First-principles data

r2SCAN+rVV10 gives AgSnCl3 in R3c a density ρ of 4.09 g/cm3 and a cohesive energy per atom of 3.08 eV/atom. r2SCAN predicts that NaCdSb3O6 in P3, #143 has a density ρ of 4.53 g/cm3, a signed distance to the hull of all other phases (positive above) of 215 meV/atom and a cohesive energy per atom of 3.71 eV/atom. vdW-DF-cx gives PdPtTe2 in R3m, #160 a density ρ of 10.27 g/cm3, a signed distance to the hull of all other phases (positive above) of 65 meV/atom and a Fermi-level density of states of 0.53 per eV per atom. r2SCAN predicts that KW2O6 in Fm-3m, #225 has a density ρ of 7.27 g/cm3, a signed distance to the hull of all other phases (positive above) of 34 meV/atom, a cohesive energy per atom of 6.10 eV/atom and a Fermi-level density of states of 0.15 per eV per atom.